We ran r²SCAN+rVV10 on Ag4 Al1 Ga1 Y6 in #139 and found that its average volume per atom is 23.3 Å^3/atom.
When As1 Mn1 Ru2 in #225 is calculated with DFT (PBEsol), the unit cell dimension a is 5.958 Å.
When the point defect Al_Mg (q = 0) (16-fold site) in Al9 Mg5 in #166 (56-atom cell, Mg-rich) is calculated with r2SCAN meta-GGA, the formation enthalpy is 0.47 eV.
When a neutral Br-on-Na antisite (site 1 of 2) in Na2CdSnBr6 in R3 (30-atom cell, from the pure elements) is calculated with SevenNet-l3i5+D3(BJ) (machine-learned potential), the formation enthalpy is 3.22 eV.
We ran PET-OMAD-S (machine-learned potential) on Al1 Au1 Ca1(100) surface in #129 (6.4 Å film) and found that its surface energy per unit area is 0.96 J m-2.
We ran HSE06+D3(BJ) on the point defect v_Ga (q = 0) (site 3 of 8) in Ga8 S5 Se3 in #1 (32-atom cell, from the pure elements) (remark: doubtful: it includes the strain energy of another functional's geometry) and found that its formation enthalpy is 3.19 eV.
When P2 Pd1 Rb2(100) surface in #63 (13.0 Å film) is calculated with vdW-DF-C09 (remark: doubtful: it includes the strain energy of another functional's geometry), the surface energy per unit area is 0.50 J m-2.
When Cl substituting for S in Pb3SSeTe in C2/m (1 in 6) is calculated with r2SCAN meta-GGA, the computed widest DOS gap near the Fermi level EF is 0.655 eV and the computed E_LUMO − E_HOMO is 0.000 eV.
When a neutral Hf vacancy (next to 3 C and 1 N) in Hf8C3N2 in C2/m (26-atom cell) is calculated with HSE06 hybrid DFT, the average DOS within approximately ±0.4 eV of the Fermi level is 0.291 states/eV per atom.
We ran HSE06 hybrid DFT on the point defect v_Te (q = 0) (site 1 of 2) in Bi3 Si1 Te4 Y8 in #166 (32-atom cell) and found that its average DOS within approximately ±0.4 eV of the Fermi level is 0.379 states/eV per atom.
When the (001) surface of RhAsP in P21 (13.7 Å film) is calculated with rSCAN, the E_vac − EF is 5.12 eV.
We ran PET-OMat-S (machine-learned potential) on Au6GeBi2 in P-3m1 (remark: doubtful: it relaxed to a cell whose proportions differ from the given one's by over 8%) and found that its elastic stiffness coefficient c44 is 2.85 GPa and its ν_VRH is 0.461.
We ran optB88-vdW on the point defect Cr_Nb in Nb1 W7 in #123 (1 in 4) (remark: doubtful: it includes the strain energy of another functional's geometry) and found that its energy of substitution is 0.66 eV.
When Ag6 O8 Zn1 in #225 is calculated with r2SCAN meta-GGA, the average DOS within approximately ±0.4 eV of the Fermi level is 0.450 states/eV per atom.
We ran HSE06 hybrid DFT on Sb substituting for Al (6-fold site) in δ-Al3Ni2 in P-3m1 (1 in 18) (remark: doubtful: it includes the strain energy of another functional's geometry) and found that its energy of substitution is 1.16 eV.
We ran HSE06 hybrid DFT on Cl1 Lu1 Mo1 O4 in #2 and found that its computed band-gap energy is 4.26 eV.
We ran DD-RSH-CAM on Sn3SiO8 in Immm and found that its computed widest DOS gap near the Fermi level EF is 4.926 eV and its computed E_LUMO − E_HOMO is 4.926 eV.
We ran HSE06 hybrid DFT on the point defect H_i (q = 0) in Hf4 Mg1 N5 in #87 (30-atom cell, from the pure elements) (remark: doubtful: it includes the strain energy of another functional's geometry) and found that its formation enthalpy is 1.62 eV.
When a neutral Sc vacancy (site 2 of 2) in Sc3SeS2 in Immm (30-atom cell) is calculated with r²SCAN+SOC, the average DOS within approximately ±0.4 eV of the Fermi level is 0.467 states/eV per atom.
We ran HSE06 hybrid DFT on the (110) surface of SrReO3 in C2/m (15.6 Å film) (remark: doubtful: it includes the strain energy of another functional's geometry) and found that its surface energy per unit area is 0.79 J m-2.
When paolovite (Pd2Sn) is calculated with r²SCAN+SOC, the average DOS within approximately ±0.4 eV of the Fermi level is 0.332 states/eV per atom.
When B substituting for Si in MgZnSiO4 in C2/m (1 in 4) is calculated with DFT (PBEsol), the M_tot per cell is 1 μ_B and the maximum spin magnetic moment on a single atom is 0.212 μ_B.
We ran r2SCAN meta-GGA on the (101) surface of Mg4SnSb in P4/mmm (7.8 Å film) and found that its E_vac − EF is 3.62 eV.
We ran DFT (PBEsol) on Cd6 S1 Se5 in #157 and found that its average volume per atom is 27.5 Å^3/atom.
We ran SevenNet-l3i5 (machine-learned potential) on Mg1 Pb2 S2 Se1 in #164 and found that its bulk modulus B is 57 GPa.
We ran HSE06 hybrid DFT on Nb1 Se1 in #187 and found that its average volume per atom is 17.3 Å^3/atom.
We ran HSE06 hybrid DFT on the point defect In_Sc (q = 0) (8-fold site) in Ga2 In1 Ru1 Sc4 in #166 (32-atom cell, from the pure elements) (remark: doubtful: it includes the strain energy of another functional's geometry) and found that its formation enthalpy is 1.81 eV.
When the point defect v_S (q = 0) (site 3 of 4) in Bi5 S7 in #12 (36-atom cell, S-rich) is calculated with r²SCAN+SOC (remark: doubtful: it includes the strain energy of another functional's geometry), the formation enthalpy is 1.22 eV.
When hP12-WB2 in #194 is calculated with DFT-LDA, the average DOS within approximately ±0.4 eV of the Fermi level is 0.265 states/eV per atom.
We ran HSE06 hybrid DFT on the point defect Sn_Si in Si3 Y5 in #193 (1 in 12) and found that its average DOS within approximately ±0.4 eV of the Fermi level is 0.436 states/eV per atom.
When a vanadium atom occupying a Co lattice site in Co1 Ga1 Mn2 in #216 (1 in 8) is calculated with DFT (PBEsol) (remark: doubtful: the cells may be in different spin or electronic states, so their differences needn't come from the stated change), the energy of substitution is 1.01 eV.
When Hg6 S1 Se4 Te1 in #8 is calculated with SOGGA, the formation energy is -0.16 eV atom⁻¹.